Calculated properties

- CsTl2Sb2Cl9 (P-3m1): r2SCAN+rVV10 atomic volume 30 Å^3/atom
- RaLa₂H₈ (Immm): r2SCAN atomic volume 14 Å^3/atom
- LiY₂Os (Fm3̄m): r2SCAN atomic volume 21 Å^3/atom
- Sc₁₂Co₆Ag (Im3̄): r2SCAN atomic volume 19 Å^3/atom
- PtAl2Br8 (C2/m): r2SCAN+rVV10 atomic volume 31 Å^3/atom
- RbCaTiF₆ (Imma): r2SCAN+U atomic volume 16 Å^3/atom
- Ca2PtZn (P4/mmm): r2SCAN atomic volume 22 Å^3/atom
- LiPuBr4 (P2/m): r2SCAN+rVV10 atomic volume 30 Å^3/atom
- Y₂MnCoSi₂C (Cm): r2SCAN atomic volume 16 Å^3/atom
- Mg₂Zn₂In (Cmmm): r2SCAN atomic volume 19 Å^3/atom
- Ba₃SrAu₃ (P2₁/m): r2SCAN atomic volume 41 Å^3/atom
- SrCaNp₂O₈ (P2/c): r2SCAN atomic volume 13 Å^3/atom
- Hg(NH₂)Cl (mercury(II) amidochloride) (Pmma): r2SCAN+rVV10 atomic volume 15 Å^3/atom
- NbMnPd6 (P4/mmm): r2SCAN atomic volume 15 Å^3/atom
- AgPd₅Se₈ (F4̄3m): r2SCAN atomic volume 22 Å^3/atom
- ordered Mg₀.₅Zn₂.₅Ni₂ (P4/mmm): r2SCAN atomic volume 13 Å^3/atom
- Nb₂Mn₃Al (P6₃/mmc): r2SCAN atomic volume 15 Å^3/atom
- CuScF₅ (C2/c): r2SCAN atomic volume 13 Å^3/atom
- Zr4SnC3 (P63/mmc): r2SCAN atomic volume 16 Å^3/atom
- CuIBr (P2₁/c): r2SCAN+U+rVV10 atomic volume 29 Å^3/atom
- Sc₂Ni₂Si (Immm): r2SCAN atomic volume 15 Å^3/atom
- Eu₃YV₄O₁₆ (C222): r2SCAN atomic volume 14 Å^3/atom
- Ba₃Sr₃Sb₄As₂ (P6̄2m): r2SCAN+rVV10 atomic volume 37 Å^3/atom
- Ti2Ir3Ga2 (R-3m): r2SCAN atomic volume 16 Å^3/atom
- TbRuB₂ (Pnma): r2SCAN atomic volume 12 Å^3/atom
- TlLaGeS4 (P21/m): r2SCAN+rVV10 atomic volume 26 Å^3/atom
- Cs2V2O5 (C2/m): r2SCAN+U atomic volume 18 Å^3/atom
- NaLiOsCl₆ (P3̄1c): r2SCAN atomic volume 23 Å^3/atom
- Ba₂AgGa (P2₁/m): r2SCAN atomic volume 36 Å^3/atom
- C16H26Cl4N2O8Pt (P-1): r2SCAN+rVV10 atomic volume 10 Å^3/atom
- Sc4Ru2ZnGa (R-3m): r2SCAN atomic volume 17 Å^3/atom
- La2Pt15Ag2 (R-3m): r2SCAN atomic volume 18 Å^3/atom